formula  space group  measured  theory  formation enthalpy [eV/atom]
ottemannite tin sesquisulfide  #62  formation enthalpy -263.59 kJ/mol (298 K)  r2SCAN+rVV10, corrected for spin-orbit coupling  -0.52
aluminum tungstate  #60  -  rev-vdW-DF2  -2.52